Q: What does PBEsol give for the (11-20) face of alpha-AlLiO2 (space group R-3m) (slab thickness = 5.7 Å) (remark: doubtful: it includes the strain energy of another functional's geometry)?
A: The surface formation energy is 2.07 J/m².

Task: estimate the MACE-MPA-0 (machine-learned potential) result for the (110) face of CuNiRu (space group I4mm) (slab thickness = 7.3 Å).
Answer: surface formation energy 2.05 J/m²

Q: What does r2SCAN+D3(BJ) give for the (100) face of Al3AsP2 (space group I-4m2) (slab thickness = 5.9 Å) (remark: doubtful: it includes the strain energy of another functional's geometry)?
A: The surface formation energy is 1.17 J/m².

Task: estimate the LDA result for the (0001) face of C40 NbSi2 (space group P6_222) (slab thickness = 10.9 Å) (remark: doubtful: it includes the strain energy of another functional's geometry).
Answer: surface formation energy 2.61 J/m²

Q: What does LDA give for the (110) face of PbSe5Sn4 (space group I4/mmm) (slab thickness = 12.0 Å)?
A: The surface formation energy is 0.23 J/m².

Q: What does PBEsol give for the (001) face of HfSi6Ta2 (space group C222) (slab thickness = 13.3 Å)?
A: The surface formation energy is 2.61 J/m².

Q: What does PET-OMat-S (machine-learned potential) give for the (0001) face of chi-Co3W (slab thickness = 8.1 Å)?
A: The surface formation energy is 2.63 J/m².

Q: What does r2SCAN give for the (100) surface of Y2ScInN4 (space group I-4m2) (7.2 Å film)?
A: The surface formation energy is 1.09 J/m².

Task: estimate the PBE+D3 result for the (110) surface of Cd2SSe (space group P4/mmm) (5.5 Å film) (remark: doubtful: it includes the strain energy of another functional's geometry).
Answer: surface formation energy 0.52 J/m²

Q: What does PBEsol give for the (100) face of AgCeSb2 (space group P4/nmm) (slab thickness = 8.7 Å)?
A: The surface formation energy is 1.09 J/m².

Q: What does PBE give for the (001) surface of NaSi2 (space group P4132) (6.4 Å film) (remark: doubtful: it includes the strain energy of another functional's geometry)?
A: The surface formation energy is 0.53 J/m².

Q: What does PBE+D3(BJ) give for the (0001) face of Cu3InO2 (space group R-3m) (slab thickness = 9.8 Å) (remark: doubtful: it includes the strain energy of another functional's geometry)?
A: The surface formation energy is 0.34 J/m².

Task: estimate the EAM (force field) result for the (001) face of fcc Cu (slab thickness = 5.5 Å).
Answer: surface formation energy 1.29 J/m²
Experimentally, Cu (Fm-3m) has a mean surface energy of 1.67 J/m² (solid-vapour, used for boundary data at 1065 C).

Task: estimate the LDA result for the (010) face of CGeSi (space group C2/m) (slab thickness = 5.1 Å) (remark: doubtful: it includes the strain energy of another functional's geometry).
Answer: surface formation energy 1.48 J/m²

Q: What does PBE give for the (010) face of AlBN2 (space group Pmc2_1) (slab thickness = 20.1 Å)?
A: The surface formation energy is 2.72 J/m².

Q: What does EAM (force field) give for the (001) surface of Au4Cu (space group C2/m) (11.7 Å film)?
A: The surface formation energy is 1.35 J/m².
Experiment gives Cu0.2Au0.8 (alloy) a mean surface energy of 1.14 J/m² (1123 K).

Q: What does PBE give for the (111) face of bcc Fe (space group Im-3m) (slab thickness = 4.9 Å) (remark: doubtful: it includes the strain energy of another functional's geometry)?
A: The surface formation energy is 2.82 J/m².
In the lab, Fe (Im-3m) shows a mean surface energy of 2 J/m².

Q: What does PBEsol give for the (100) face of MnP-type NiSi (space group Pnma) (slab thickness = 10.1 Å) (remark: doubtful: it includes the strain energy of another functional's geometry)?
A: The surface formation energy is 2.41 J/m².

Q: What does PBEsol give for the (001) face of CCrN2Nb2 (space group Immm) (slab thickness = 9.2 Å)?
A: The surface formation energy is 1.98 J/m².

Q: What does CHGNet 0.3.0 (machine-learned potential) give for the (010) face of AlCo (space group C2/m) (slab thickness = 7.7 Å)?
A: The surface formation energy is 1.74 J/m².

Task: estimate the LDA result for the (010) face of monoclinic O2Zr (slab thickness = 5.2 Å) (remark: doubtful: it includes the strain energy of another functional's geometry).
Answer: surface formation energy 2.65 J/m²
When O2Zr (monoclinic, P21/c) is measured, the mean surface energy is 1.9 J/m² (surface enthalpy, derived from calorimetric data).

Q: What does PBEsol give for the (11-20) face of CNTaTi (space group R3m) (slab thickness = 4.6 Å)?
A: The surface formation energy is 3.40 J/m².

Task: estimate the rev-vdW-DF2 result for the (001) face of CoNi (space group Fd-3m) (slab thickness = 6.9 Å) (remark: doubtful: it includes the strain energy of another functional's geometry).
Answer: surface formation energy 2.74 J/m²

Task: estimate the MACE-MPA-0+D3(BJ) (machine-learned potential) result for the (100) surface of LaScAl2O6 (space group Imm2) (5.3 Å film) (remark: doubtful: the cells may differ in a second way, such as a distortion that only some of them made, so their differences needn't come from the stated change).
Answer: surface formation energy 1.41 J/m²

Task: estimate the PET-MAD-S 1.6 (machine-learned potential) result for the (11-20) surface of rhombohedral Sb (space group R-3m) (17.5 Å film).
Answer: surface formation energy 0.56 J/m²

Task: estimate the PET-MAD-S 1.6+D3(BJ) (machine-learned potential) result for the (11-20) face of ordered Cd0.5Zn0.5O (space group P3m1) (slab thickness = 5.2 Å).
Answer: surface formation energy 1.09 J/m²

Task: estimate the PBE result for the (100) surface of Sn2GeSiO8 (space group Cmm2) (9.6 Å film) (remark: doubtful: it includes the strain energy of another functional's geometry).
Answer: surface formation energy 0.96 J/m²

Q: What does PBEsol give for the (001) face of ε-CoSi (slab thickness = 8.8 Å)?
A: The surface formation energy is 2.24 J/m².

Task: estimate the PBE result for the (010) face of orthorhombic P2W (slab thickness = 16.7 Å) (remark: doubtful: it includes the strain energy of another functional's geometry).
Answer: surface formation energy 1.42 J/m²

Task: estimate the LDA result for the (111) face of L12 Pt3Zn (slab thickness = 6.7 Å).
Answer: surface formation energy 1.92 J/m²

Task: estimate the PBE result for the (111) face of body-centered cubic Au (slab thickness = 7.5 Å) (remark: doubtful: it includes the strain energy of another functional's geometry).
Answer: surface formation energy 0.85 J/m²
In experiments on Au (Fm-3m), the mean surface energy is 1.41 J/m² (near melting point).

Q: What does PW91 give for the (11-20) face of ordered In0.5Ga0.5N (space group R3m) (slab thickness = 10.2 Å) (remark: doubtful: it includes the strain energy of another functional's geometry)?
A: The surface formation energy is 1.28 J/m².